* CaAl₂Se₃S (Ccc2, orthorhombic): LDA (remark: doubtful: it includes the strain energy of another functional's geometry) mixing enthalpy with respect to Cccm CaAl₂Se₄ and Cccm CaAl₂S₄ 8.469 meV atom⁻¹
* LiSr₂CuBi₂ (P6̄m2, hexagonal): PBEsol bulk modulus B0 39 GPa
* Zn2SnO4 (I-42m): LDA volume per atom 14 Å^3/atom
* Rb3KO2 (P-4m2): SCAN hole effective mass (harmonic mean over directions) 3.279 m_0
* Ru5Ni (P-6m2), at 20 GPa: r2SCAN (remark: without LO-TO splitting) highest phonon wavenumber at q = 0 (without LO–TO splitting) 310 cm⁻¹
* AgSc2In (P4/mmm), on the lattice of MgSc2In: PET-OMat-S (machine-learned potential) (remark: without LO-TO splitting) highest phonon wavenumber at q = 0 (without LO–TO splitting) 213 cm⁻¹
* L11 PdAg: optB88-vdW ΔHf -0.1 eV atom⁻¹
* Ba₃MoO₆ (R3̄, rhombohedral): mBEEF ΔHf -2.8 eV atom⁻¹
* Ta3Sb (Pm-3m): PBEsol (remark: doubtful) density of states within about 0.2 eV of the Fermi energy 0.295 states/eV per atom, mean carrier speed at the Fermi energy 3.652 10⁵ m/s
* beta-Zn₂P₂O₇ (C2/m, monoclinic): PBEsol Γ-point frequency of the computational cell's topmost phonon branch 1091 cm⁻¹
* Mg₂Zn₂Se₃Te (R3m, rhombohedral): PBEsol lowest optical phonon frequency at Γ (imaginary shown as negative) 36.70 cm⁻¹
* ZrGe₄SiN₈ (R3m, rhombohedral): PBEsol hole effective mass (harmonic mean over directions) 1.038 m_0, polycrystalline shear modulus in the Voigt-Reuss-Hill approximation 131.5 GPa, VRH Young's modulus 328.1 GPa, elastic constant C11 422.8 GPa, elastic constant C12 130.7 GPa
* V₂Al (Cmcm, orthorhombic), +2% equibiaxial strain in (010): r2SCAN (remark: without LO-TO splitting) highest phonon wavenumber at q = 0 (without LO–TO splitting) 387 cm⁻¹
* LaHf₃ (P6̄m2, hexagonal): vdW-DF2 density of states within about 0.2 eV of the Fermi energy 1.141 states/eV per atom, mean carrier speed at the Fermi energy 2.425 10⁵ m/s
* HgF₂ (Pnma, orthorhombic): HSE06 unit-cell edge length a 5.880 Å, unit-cell edge length b 3.797 Å, c 7.473 Å, D_calc 9.498 g/cm^3, average nearest-neighbour interatomic distance 2.265 Å, shortest F–neighbor distance in the first coordination shell 2.242 Å
* CoZn3 (I4/mmm): PBEsol calculated band gap 0.0 eV
* Zr₃CN₂ (P6̄2m, hexagonal): PBEsol (remark: without LO-TO splitting) highest phonon wavenumber at q = 0 (without LO–TO splitting) 531 cm⁻¹
* LiInTe₂ (P3̄m1, trigonal), -0.75% uniaxial strain parallel to [112̄0]: PBEsol (remark: without LO-TO splitting) highest phonon wavenumber at q = 0 (without LO–TO splitting) 250 cm⁻¹
* YPd (Cmcm, orthorhombic), +1.2% uniaxial strain parallel to [010]: HSE03 volume per atom 23 Å^3/atom
* Ba₂Ag₂AsP (P6̄m2, hexagonal): PBEsol bulk modulus B0 56 GPa
* Ra₂LaMoO₆ (Fm3̄m, cubic), -0.5% equibiaxial strain in (001): PBEsol volume per atom 16 Å^3/atom
* anti-CdI2-type Ta₂C, strained +2.4% in shear between [112̄0] and [11̄00]: OFR2 density of states within about 0.2 eV of the Fermi energy 0.243 states/eV per atom, strain energy per atom 4.014 meV atom⁻¹, shear stress τ 3.797 GPa
* Ta₂MoN₃ (R32, rhombohedral), +2% axial strain along [0001] at fixed cross-section: r2SCAN average nearest-neighbour interatomic distance 2.219 Å, shortest N–neighbor distance in the first coordination shell 2.215 Å, maximum distance from N to its first-shell neighbors 2.236 Å
* K₂HgGeSe₄ (I4̄2m, tetragonal): PET-OMAD-S (machine-learned potential) bulk modulus B0 22 GPa
* SrSnS₂ (Pm, monoclinic): WC (remark: doubtful: the gap is so narrow that the bands may be crossed or inverted) calculated band gap 0.1 eV
* ScGaAl₂N₄ (P3m1, trigonal), -1.5% uniaxial strain parallel to [0001]: HSE06+BSE lowest direct exciton binding energy 0.347 eV, lowest bright exciton energy 4.001 eV, n at 589 nm including e–h interaction 2.438
* Sc6Co3RuNi2 (I4mm): r2SCAN ΔHf -0.4 eV atom⁻¹
* half-Heusler HfIrAs (F-43m): HSE06 CBM effective mass 0.07 m_0
* Ta₃NbTe₈ (R3̄m, rhombohedral): rVV10 (remark: without LO-TO splitting) highest phonon wavenumber at q = 0 (without LO–TO splitting) 226 cm⁻¹
* ZrWN (P31m, trigonal): r2SCAN+rVV10 density of states within about 0.2 eV of the Fermi energy 0.299 states/eV per atom
* W₂TiCuAl₈ (P312, trigonal): EAM (force field) (remark: doubtful: it relaxed to a cell whose proportions differ from the given one's by over 8%) volume per atom 17 Å^3/atom
* TaMoN₂ (Pmm2, orthorhombic): HSE06 density of states within about 0.2 eV of the Fermi energy 0.302 states/eV per atom, mean carrier speed at the Fermi energy 5.480 10⁵ m/s, polycrystalline shear modulus in the Voigt-Reuss-Hill approximation 209.2 GPa, VRH Young's modulus 529.9 GPa, νH 0.266, aggregate compressional wave velocity VP 7.301 km/s